Compound	Space group	Functional	Volume [Å³ per atom]
Ag₃SbTe₃	R3̄	r²SCAN+rVV10	27.2
Cs₂FeAuF₆	Fm3̄m	r²SCAN+U	17.6